Calculated properties

Q: What does r2SCAN+rVV10 give for C₁₈H₁₄CuN₈ (P1̄)?
A: The effective mass of electrons along the crystallographic a axis is 17 m₀.

Q: What does DFT (r2SCAN) give for V4MoAl (P4/mmm)?
A: The mean Bader effective charge Q_B of V is 0.25 e, the mean Bader effective charge Q_B of Mo is -0.71 e and the mean Bader effective charge Q_B of Al is -0.28 e.

Q: What does DFT (r2SCAN) give for AlMgY (P6̄2m)?
A: The reflectance (λ = 450 nm) is 56 %, the reflectance (λ = 550 nm) is 64 %, the reflectance (λ = 633 nm) is 61 % and the reflectance (λ = 650 nm) is 62 %.

Task: estimate the DFT (r2SCAN) result for Zn₅Pd₆Hf (Cmmm).
Answer: orbital-resolved DOS at E_F for Hf 5d (eV⁻¹ per Hf atom) 0.61, orbital-resolved DOS at E_F for Pd 4d (eV⁻¹ per Pd atom) 0.12 and orbital-resolved DOS at E_F for Zn 3d (eV⁻¹ per Zn atom) 0.006